Calculated properties

CdZn4Se2Te3 (Cm) / r2SCAN / cell volume per atom: 27.3 Å^3/atom
PtNiAuGa (P4mm) / r2SCAN / cell volume per atom: 14.2 Å^3/atom